DFT results

Crystal & Method & Remark & ΔE relative to P63/mmc (form 1) [meV atom⁻¹] \\
\hline
WC-type NbN & DFT (PBEsol) & doubtful: it includes the strain energy of another functional's geometry & -204.2 \\